First-principles data

Within rev-vdW-DF2, CH2CH2CHC on Ru(0001) is found to have a smallest bond length between C of the adsorbate and Ru of the surface of 2.00 angstrom, a smallest bond length between H of the adsorbate and Ru of the surface of 1.96 angstrom, a longest C-C bond length in the adsorbate of 1.54 angstrom and a largest C-H bond length inside the adsorbate of 1.16 angstrom.